| Formula | Symmetry | Functional | Magnetization M [Bohr magnetons per atom] |
|---|---|---|---|
| KMgAsO4 | Pc | DFT (r2SCAN) | 0.00 |